Isopropanol adsorbed on clean Cu(111) surface (0.88 nm² of surface per supercell) was studied in RPBE//r2SCAN+rVV10 (remark: not checked against measurements), where its molecular adsorption energy (negative if bound) equals 0.23 eV.
Tricarbonyl(trimethylenemethane)ruthenium adsorbed on a full inhibitor layer of butanethiol (bound by BuSH + OH* → C4H9S* + H2O; 2.7 per nm²) on a-TiO2 with an OH site density of 4.1 sites/nm² (1.46 nm² of surface per supercell) was studied in rev-vdW-DF2//r2SCAN+rVV10 (remark: not checked against measurements; one patch of a glass that a learned potential made), where its molecular adsorption energy (negative if bound) equals -0.65 eV.
Bis(acetylacetonato)dicarbonylruthenium adsorbed on a full inhibitor layer of (dimethylamino)trimethylsilane (bound by SiMe3(NMe2) + H* → SiC3H9* + C2H7N; 0.7 per nm²) on methylated a-SiO2 slab modeling SiOCH, bearing 2.8 Si-CH3 groups and 1.4 OH groups per nm² (1.45 nm² of surface per supercell) was studied in optB88-vdW//r2SCAN+rVV10 (remark: not checked against measurements; one patch of a glass that a learned potential made; the slab may have a lower form), where its molecular adsorption energy (negative if bound) equals -1.30 eV.
H2 adsorbed on amorphous Si3N4 with 4.3 NH2 and 4.3 NH per nm², carrying the product of Mo(CO)6 → Mo(CO)5* + CO (1.16 nm² of surface per supercell) was studied in rev-vdW-DF2//r2SCAN+rVV10 (remark: not checked against measurements; one patch of a glass that a learned potential made; the slab has a lower form), where its molecular adsorption energy (negative if bound) equals -0.10 eV.
Within HSE06-D3(BJ)//r2SCAN+rVV10, trimethylamine adsorbed on a-HfO2 with an OH site density of 6.7 sites/nm² (1.19 nm² of surface per supercell) (remark: not checked against measurements; one patch of a glass that a learned potential made) is found to have a molecular adsorption energy (negative if bound) of -1.22 eV.
Within ωB97M-V//r2SCAN+rVV10, isopropoxodimethylaluminium adsorbed on a full inhibitor layer of acetic acid (bound by AcOH + OH* → C2H3O2* + H2O; 5.4 per nm²) on a-Al2O3 with an OH site density of 7.2 sites/nm² (1.11 nm² of surface per supercell) (remark: not checked against measurements; one patch of a glass that a learned potential made; the reference layer relaxed to a lower form; the slab has a lower form) is found to have a molecular adsorption energy (negative if bound) of -1.54 eV.
Dicarbonyl(cyclopentadienyl)(ethyl)ruthenium adsorbed on a full inhibitor layer of bis(dimethylamino)dimethylsilane (bound by SiMe2(NMe2)2 → SiC6H17N2* + ½ H2; 1.9 per nm²), less one molecule per cell, on bare Ru(0001) (1.57 nm² cell) was studied in optB88-vdW//r2SCAN+rVV10 (remark: not checked against measurements), where its molecular adsorption energy (negative if bound) equals -2.08 eV.
Pentakis(dimethylamido)tantalum adsorbed on bare Co(0001) (0.84 nm² cell) was studied in rev-vdW-DF2//r2SCAN+rVV10 (remark: this method missed its lab check on desorption; crowded by its periodic images), where its molecular adsorption energy (negative if bound) equals -1.18 eV.
Pentakis(dimethylamido)tantalum adsorbed on bare TiN(100) slab (1.16 nm² of surface per supercell) was studied in RPBE//r2SCAN+rVV10 (remark: not checked against measurements; crowded by its periodic images), where its molecular adsorption energy (negative if bound) equals 2.33 eV.
Within rev-vdW-DF2//r2SCAN+rVV10, pyridine adsorbed on a-MoO3 surface (4.1 OH nm⁻²) representing the native oxide of molybdenum (1.46 nm² of surface per supercell) (remark: not checked against measurements; one patch of a glass that a learned potential made) is found to have a molecular adsorption energy (negative if bound) of -0.87 eV.
MoCl5 adsorbed on a full inhibitor layer of pyridine (bound by pyridine → C5H4N* + ½ H2; 4.6 per nm²) on clean Mo(110) surface (1.54 nm² of surface per supercell) was studied in r2SCAN+rVV10 (remark: not checked against measurements; the adsorbed precursor is ionized, so this holds only at about one per cell), where its molecular adsorption energy (negative if bound) equals -2.51 eV.
Within optB88-vdW//r2SCAN+rVV10, (cyclopentadienyl)tris(dimethylamido)hafnium adsorbed on a full inhibitor layer of octylphosphonic acid (bound by OctPO3H2 → PC8H18O3* + ½ H2; 5.4 per nm²), less one molecule per cell, on clean W(110) surface (1.48 nm² of surface per supercell) (remark: not checked against measurements; the reference layer relaxed to a lower form) is found to have a molecular adsorption energy (negative if bound) of -0.91 eV.
Tricarbonyl(trimethylenemethane)ruthenium adsorbed on a full inhibitor layer of acetylacetone (enol) (bound by Hacac → C5H7O2* + H*; 2.6 per nm²), less one molecule per cell, on bare C54-TiSi2(001) (1.57 nm² cell) was studied in r2SCAN+rVV10 (remark: not checked against measurements; the slab has a lower form), where its molecular adsorption energy (negative if bound) equals -1.55 eV.
Within HSE06-D3(BJ)//r2SCAN+rVV10, tricarbonyl(trimethylenemethane)ruthenium adsorbed on OH-terminated 4H-SiC(0001) (one OH per surface Si atom) (0.98 nm² of surface per supercell) (remark: not checked against measurements; on the hexagonally stacked one of this polytype's two terraces) is found to have a molecular adsorption energy (negative if bound) of -0.50 eV.
Within HSE06-D3(BJ)//r2SCAN+rVV10, H2 adsorbed on amorphous Ta2O5 (4.7 OH/nm²) after dissociative adsorption of MoCl5 to MoCl4* and Cl* (one surface O transferred to Mo in the relaxed product) (1.27 nm² of surface per supercell) (remark: not checked against measurements; one patch of a glass that a learned potential made; the precursor's own reaction is doubtful; the reference surface relaxed to a lower form; the slab has a lower form) is found to have a molecular adsorption energy (negative if bound) of -0.14 eV.
Tetrakis(dimethylamido)zirconium adsorbed on a full inhibitor layer of (dimethylamino)trimethylsilane (bound by SiMe3(NMe2) + H* → SiC3H9* + C2H7N; 3.0 per nm²), less one molecule per cell, on hydroxylated m-ZrO2(-111), bridging OH coverage 4.5 nm⁻² (1.33 nm² of surface per supercell) was studied in ωB97M-V//r2SCAN+rVV10 (remark: not checked against measurements; includes a rearrangement of the surface), where its molecular adsorption energy (negative if bound) equals -1.48 eV.